formula & symmetry & case & method & remark & result \\
\hline
KSrBr3 & Cmcm & Se substituting for Br (next to 2 K and 2 Sr), 1 in 18 & PBEsol+D3(BJ) & - & cell spin magnetic moment 1 Bohr magnetons; maximum site-projected spin moment 0.354 Bohr magnetons \\
Hf$_2$ZrS$_4$Te$_2$ & C2/m & 2D form, 1 monolayer & r²SCAN+SOC & doubtful: it includes the strain energy of another functional's geometry & enthalpy of formation -1.52 eV per atom \\